First-principles data

Q: What does HSE06 on r²SCAN+rVV10 geometries give for 4-layer GaSe with AbbA BccB CaaC AccA stacking (site letters run upward through the stack, cations lowercase and anions uppercase) (remark: not checked against measurements)?
A: The change in average atomic-site electrostatic potential from layer 1 to layer 2 (numbered from the bottom up) is -7.4 mV, the change in average atomic-site electrostatic potential from layer 2 to layer 3 (numbered from the bottom up) is -16.0 mV and the change in average atomic-site electrostatic potential from layer 3 to layer 4 (numbered from the bottom up) is -8.2 mV.

Q: What does optB86b-vdW give for a 4-layer stack of MoSi2N4 in AbBcBbA BcCaCcB CaAbAaC BcCaCcB stacking (site letters run upward through the stack, cations lowercase and anions uppercase) (remark: not checked against measurements)?
A: The change in average atomic-site electrostatic potential from layer 1 to layer 2 (numbered from the bottom up) is 138.2 mV, the change in average atomic-site electrostatic potential from layer 2 to layer 3 (numbered from the bottom up) is 135.2 mV and the change in average atomic-site electrostatic potential from layer 3 to layer 4 (numbered from the bottom up) is -135.0 mV.

Q: What does rev-vdW-DF2 give for 6-layer WSe2 with AbA BcB AbA BcB CaC AbA stacking (site letters run upward through the stack, cations lowercase and anions uppercase) (remark: not checked against measurements)?
A: The change in average atomic-site electrostatic potential from layer 1 to layer 2 (numbered from the bottom up) is -41.0 mV, the change in average atomic-site electrostatic potential from layer 2 to layer 3 (numbered from the bottom up) is 50.5 mV, the change in average atomic-site electrostatic potential from layer 3 to layer 4 (numbered from the bottom up) is -52.1 mV, the change in average atomic-site electrostatic potential from layer 4 to layer 5 (numbered from the bottom up) is -53.6 mV and the change in average atomic-site electrostatic potential from layer 5 to layer 6 (numbered from the bottom up) is -62.2 mV.